Computed values

hydroxylated monoclinic ZrO2(-111), with 4.5 bridging OH per nm², bis(ethylcyclopentadienyl)ruthenium adsorbed on a full inhibitor layer of ethanol (bound by EtOH + OH* → C2H5O* + H2O; 4.5 per nm²), 1.33 nm² cell; HSE06-D3(BJ)//r2SCAN+rVV10 (remark: not checked against measurements); adsorption energy for molecular (undissociated) adsorption, negative if favorable: -0.81 eV
the gas-phase dissociative electron attachment e⁻ + InH(NMe2)2 → In(NMe2)2⁻ + H; r2SCAN-D4//ωB97X-D3(BJ) (remark: not checked against measurements); 0 K thermochemical threshold energy: 0.82 eV
amorphous Si3N4 with surface densities of 4.3 NH2 and 4.3 NH per nm², reaction Mo(CO)6 → Mo(CO)5* + CO at a full inhibitor layer of butanal (bound by butanal → C4H8O*; 0.9 per nm²), surface cell area 1.16 nm²; rev-vdW-DF2//r2SCAN+rVV10 (remark: not checked against measurements; its edge-sharing tetrahedra may be unusually reactive; one patch of a glass that a learned potential made; the slab has a lower form); ΔE_TS (vs. separated reactants): 0.67 eV; E_a from the adsorbed state: 1.13 eV; change in transition-state energy on inhibition, inhibited minus uninhibited, most favourable site on each surface: 0.00 eV; ΔE_rxn (separated reactants → adsorbed products): 0.08 eV; reaction energy including product desorption, relative to the separated reactants: 0.22 eV
unsupported (11-20) nanosheet of 10 cation layers taken from the wurtzite polymorph of AlN (P6_3mc), NH3 coverage of 1 per 27 Å² on each side; r2SCAN+rVV10 (remark: not checked against measurements); cation sublattice layer spacing L1–L2 (L1 at the surface, both faces averaged): 1.466 Å; cation sublattice layer spacing L2–L3 (L1 at the surface, both faces averaged): 1.569 Å; cation sublattice layer spacing L3–L4 (L1 at the surface, both faces averaged): 1.547 Å; cation sublattice layer spacing L4–L5 (L1 at the surface, both faces averaged): 1.552 Å; cation sublattice layer spacing L5–L6 (L1 at the surface, both faces averaged): 1.551 Å